Crystal  Space group  Theory  ħω_p (Drude) [eV]
Y3Ge2  P4/mbm  r2SCAN, from the optical spectrum  2.71
C14 ZrAl$_{2}$  P6$_{3}$/mmc, No. 194  r2SCAN, from the optical spectrum  2.27